Computed values

1. excess chlorine atom in a-TiSi, arithmetic mean over the sampled cells, lowest-energy position: r2SCAN (remark: a most stable site has a host atom moved to another place, and a lower one may have been missed; a learned potential made the glass) chlorine–host closest-approach distance 2.40 Å, Nc of Cl 5.3